Calculated properties

Q: What does SCAN give for a neutral molybdenum vacancy defect (next to 6 Se) in Mo2 S1 Se3 in #156 (in-plane strain: -1% biaxial, plane: (0001), cell size: 24 atoms, μi = μi(pure element)) (remark: doubtful: it includes the strain energy of another functional's geometry)?
A: The formation enthalpy is 5.27 eV.

Task: estimate the AM05 result for a vanadium substitutional on titanium in rutile titania in #136 (1 out of 8).
Answer: largest local magnetic moment (spin contribution) 0.830 Bohr magnetons

Q: What does r2SCAN meta-GGA give for the (001) face of FeB-type hafnium monosilicide (10.4 Å thick)?
A: The E_surf is 2.49 J m-2.

Experimentally, SnS2 (P-3m1) has a band gap of 2.27 eV (monolayer).
Task: estimate the PBE0@PBE result for a 2D form of berndtite (tin(IV) sulfide) in #164 (N = 3 layers).
Answer: calculated Eg 2.80 eV

Task: estimate the DFT (PBE) result for the (111) surface of cubic BaCl2 in Fm-3m (8.5 Å film).
Answer: VBM depth below vacuum 7.07 eV

Q: What does r2SCAN+D3(BJ) give for a 2D form of anhydrous lithium hydroxide (LiOH) in #129 (1-layer)?
A: The energy of cleavage is 0.42 J m-2.

Q: What does PET-OMAD-S (machine-learned potential) give for Cu2 Sr1 Zn3 in #191?
A: The Debye temperature from elastic constants is 295.2 K.

Task: estimate the DFT-LDA result for a chlorine substitutional on oxygen (site 1 of 8) in Hf2 O8 Ti1 Zr1 in #6 (1 out of 16).
Answer: net spin magnetic moment per cell 1 Bohr magnetons and largest local magnetic moment (spin contribution) 0.107 Bohr magnetons

Task: estimate the DFT (PBE) result for As1 Ga5 Sb4 in #82.
Answer: atomic volume 28.7 Å³ per atom

Q: What does PBE+D3(BJ) give for BaSrCa4F12 in C2/m?
A: The enthalpy of mixing ΔH_mix from the Immm end members BaCa2F6 and SrCa2F6 is 1.956 meV atom⁻¹.

Q: What does PBE+D3(BJ) give for a 2D form of Br1 In2 P1 in #31 (N = 2 layers)?
A: The electron affinity (EA) is 5.28 eV.

Q: What does DFT (PBEsol) give for a lanthanum substitutional on calcium in calcium fluoride hydride (CaHF) in #216 (1 out of 8)?
A: The net spin magnetic moment per cell is 0.999 Bohr magnetons and the largest local magnetic moment (spin contribution) is 0.240 Bohr magnetons.